DFT results

According to rVV10, the Pd_V defect in body-centered cubic vanadium metal (1 of 32 replaced) has a density of electronic states g(E) within roughly 0.4 eV on either side of the Fermi level of 1.511 states/eV per atom.